Calculated properties

1. manganese sulfide (MnS) (space group P6₃/mmc, No. 194), under an applied pressure of 5 GPa: DFT-PBEsol ΔV/V -9.117 %